The neutral manganese self-interstitial in MnAt2 (C2/m) (manganese-rich, 36 atoms/cell) was studied in rVV10, where its formation enthalpy equals 2.25 eV.

AlVSc2O6 (R3) was studied in PBEsol, where its electronic density of states near the Fermi level (within about 0.4 eV) equals 0.376 states/eV per atom, its spin polarization near EF equals 99.99 % and its largest local magnetic moment (spin contribution) equals 1.492 μB.

Al2IrCr (Fm-3m) was studied in PBEsol, where its theoretical Eg equals 0.00 eV.

The (010) surface of La2CoMnO6 (P21/c) (10.8 Å film) was studied in r2SCAN, where its surface energy per unit area equals 1.35 J m-2.